Calculated properties

formula & symmetry & system & method & result \\
\hline
Cs₂HgGeSe₄ & I-4 & - & DFT-r2SCAN & D_calc 5.099 g cm⁻³; mean nearest-neighbor separation 2.739 Å; unit-cell parameter a 7.954 Å; c lattice constant 8.801 Å; mean Cs–neighbor distance (4 nearest neighbors) 3.668 Å \\
Nb₂V₃Al & R-3m & (11-20) biaxial strain, ε = +2.4% & r2SCAN+SOC & mean atomic volume 15.5 Å^3/atom \\
HgZn3Se4 & Amm2 & - & HISS+SOC & mean atomic volume 24.1 Å^3/atom \\
CaCuAs & P4/nmm & - & DFT-HSE06 & mean atomic volume 19.7 Å^3/atom \\
Cu₂TlAlTe₄ & I-42m & - & DFT-PBEsol & bulk elastic modulus 51 GPa \\
AlVO₄ & Cmcm & - & DFT-HSE06 & calculated minimum direct band gap 4.698 eV \\
Hf₂GeN₄ & I-42d & - & MS-PBEl & electron effective mass m* 0.55 m_e \\
CdZn₃SeTe₃ & Amm2 & +1% (010) biaxial strain, out-of-plane dimension fixed & M08-HX & calculated minimum direct band gap 4.147 eV \\
TaAuPtPd & I-4m2 & - & DFT-r2SCAN & mean atomic volume 15.9 Å^3/atom \\
TiVMo₂N₂ & Imm2 & - & DFT (LDA) & electronic density of states near the Fermi level (within about 0.2 eV) 0.528 states/eV per atom \\
La₂NiO₂ & I4/mmm & - & vdW-DF2 & mean atomic volume 22.0 Å^3/atom \\
CsRbOsO₂F₄ & Cm & (001) biaxial strain, ε = -1.5% & DFT-r2SCAN & lowest zone-center optical phonon frequency (negative if imaginary) 56.74 cm⁻¹; direction-averaged optical dielectric constant 2.594; polarization-averaged long-wavelength refractive index 1.611 \\